Computed values

Formula; Symmetry; System; expt.; Method; Remark; Result
tetragonal YBiS; P4/nmm, no. 129; -; -; rev-vdW-DF2; -; density of electronic states g(E) within roughly 0.4 eV on either side of the Fermi level 0.130 states/eV per atom
orthorhombic MnCoSn; Cmcm, no. 63; -; -; DFT-HSE06; doubtful: it relaxed to a cell whose proportions differ from the given one's by over 8%; E_f -0.09 eV/atom
cubic Ti6GeSb; Pm-3, no. 200; -; -; OFR2; -; density of electronic states g(E) within roughly 0.2 eV on either side of the Fermi level 1.538 states/eV per atom
rhombohedral Ta7Cr; R-3m, no. 166; -; -; DFT (LDA); -; density of electronic states g(E) within roughly 0.2 eV on either side of the Fermi level 1.242 states/eV per atom
triclinic C4Cl4S3; P-1, no. 2; -; -; EV93; doubtful; directionally averaged hole effective mass (harmonic mean) 4.940 m_0
monoclinic TlKIn2O2; Cm, no. 8; at 4 GPa; -; DFT-r2SCAN; -; density of electronic states g(E) within roughly 0.2 eV on either side of the Fermi level 0.080 states/eV per atom
CuAgAl2Te4; Aem2; -; -; PET-MAD-S 1.6 (machine-learned potential); -; B0 47 GPa
Y2Ga2Ge2N; I4/mmm; -; -; DFT-r2SCAN; -; E_f -0.59 eV/atom
tetragonal ordered In0.75Al0.25As0.5Sb0.5; P-4m2, no. 115; on the lattice of In3AlP2Sb2; -; DFT-r2SCAN; -; computed smallest valence-to-conduction band gap at the same k-point 0.582 eV
stannite Ag2ZnSiSe4; -; -0.5% biaxial strain in the (001) plane; -; DFT-HSE06; -; computed band-gap energy 1.43 eV
tetragonal ordered GaAs0.2Sb0.8; I-4, no. 82; +0.75% biaxial strain in the (110) plane; unstrained GaAs0.2Sb0.8 (alloy, F-43m): band gap = 0.68 eV (polycrystal, 300 K, optical); mBEEF; doubtful: the gap is so narrow that the bands may be crossed or inverted; computed band-gap energy 0.13 eV
orthorhombic UWB4; Cmmm, no. 65; +2% biaxial strain in the (001) plane; -; DFT-HSE06; -; "density of electronic states g(E) within roughly 0.4 eV on either side of the Fermi level 0.275 states/eV per atom; spin polarization P close to the Fermi level -5.92 %"